compound  symmetry  system  functional  result
Ir2CuMg  Cmm2  -  PET-OMAD-S (machine-learned potential)  highest Γ-point phonon frequency of the simulation cell 341.7 cm⁻¹
Ba4SeSH4  Cmmm  -  HSE06  highest Γ-point phonon frequency of the simulation cell 912.0 cm⁻¹; mixing energy relative to Ba2SeH2 and Ba2SH2 in the I4/mmm structure 3.621 meV/atom
Co2GdSi2  P4/mmm, tetragonal  fixed GdIr2Si2 cell  PET-OMat-S (machine-learned potential)  highest Γ-point phonon frequency of the simulation cell 323.6 cm⁻¹
Ge2Ni  Fm-3m, cubic  -  optPBE-vdW  highest Γ-point phonon frequency of the simulation cell 214.9 cm⁻¹
AlGa3Mg2O8  Cm, monoclinic  -  r2SCAN  highest Γ-point phonon frequency of the simulation cell 749.8 cm⁻¹; mixing energy relative to MgAl2O4 and MgGa2O4 in the Cmcm structure 5.228 meV/atom
O2Sn  P6_322, hexagonal  -  MACE-MPA-0+D3(BJ) (machine-learned potential)  highest Γ-point phonon frequency of the simulation cell 825.2 cm⁻¹
Al3GaN4  Amm2, orthorhombic  -  r2SCAN  highest Γ-point phonon frequency of the simulation cell 809.7 cm⁻¹; mixing energy relative to GaN and AlN in the P42/mnm structure 5.455 meV/atom
ZrSe2  Cmc21  -  r2SCAN+D3(BJ)  highest Γ-point phonon frequency of the simulation cell 264.4 cm⁻¹
In3AlAs2P2  Pmm2  -  HISS  highest Γ-point phonon frequency of the simulation cell 409.7 cm⁻¹; mixing energy relative to In3AlP4 and In3AlAs4 in the Pmm2 structure 5.402 meV/atom
Al2BaMoO9Sr2  P-3m1, trigonal  -  r2SCAN+D3(BJ)-ATM  highest Γ-point phonon frequency of the simulation cell 796.4 cm⁻¹; mixing energy relative to Sr3Al2MoO9 and Ba3Al2MoO9 in the P-3m1 structure 10.11 meV/atom
RbIF2  C2/m  -  r2SCAN  highest Γ-point phonon frequency of the simulation cell 443.5 cm⁻¹
H6K2MgZn  Fm-3m, cubic  -  HSE06  highest Γ-point phonon frequency of the simulation cell 1384 cm⁻¹
In2AlGaTe4  Cm  -  PET-MAD-S 1.6 (machine-learned potential)  highest Γ-point phonon frequency of the simulation cell 336.0 cm⁻¹
Al2BiSb  P-4m2, tetragonal  -  r2SCAN  highest Γ-point phonon frequency of the simulation cell 330.9 cm⁻¹
SSeSn2  Pm, monoclinic  -  rVV10  highest Γ-point phonon frequency of the simulation cell 227.1 cm⁻¹; mixing energy relative to SnS and SnSe in the P21/m structure 7.101 meV/atom
BeS  R-3m  -  MACE-MPA-0+D3(BJ) (machine-learned potential)  highest Γ-point phonon frequency of the simulation cell 643.3 cm⁻¹
AlBGaInN4  I-4, tetragonal  -  PBEsol  highest Γ-point phonon frequency of the simulation cell 753.0 cm⁻¹
CaBiAlO4  C2/m  -  MACE-MPA-0+D3(BJ) (machine-learned potential)  highest Γ-point phonon frequency of the simulation cell 752.0 cm⁻¹
BaSr2CaTa2O9  P-3m1  -  PBEsol  highest Γ-point phonon frequency of the simulation cell 850.2 cm⁻¹
AlC3Ge2NSn  Pm, monoclinic  -  r2SCAN  highest Γ-point phonon frequency of the simulation cell 794.9 cm⁻¹; mixing energy relative to AlSn3C3N and AlGe3C3N in the Pm structure 53.26 meV/atom
KN4NaTiW  I-4, tetragonal  -  HSE06  highest Γ-point phonon frequency of the simulation cell 1048 cm⁻¹; mixing energy relative to K2TiWN4 and Na2TiWN4 in the I-4 structure 22.51 meV/atom
Li2MnSe4Sn  I-4, tetragonal  +3% (001) biaxial strain  r2SCAN  highest Γ-point phonon frequency of the simulation cell 336.0 cm⁻¹; maximum local spin moment 4.424 μ_B; energy relative to the unstrained structure 4.011 meV/atom; average in-plane normal stress (+ tensile, − compressive) 0.805 GPa
OsHBr6  C2/m  at 4 GPa  rVV10  highest Γ-point phonon frequency of the simulation cell 966.2 cm⁻¹; maximum local spin moment 1.287 μ_B
CTiV  P3m1, trigonal  1/1 SL  PET-MAD-S 1.6 (machine-learned potential)  highest Γ-point phonon frequency of the simulation cell 641.1 cm⁻¹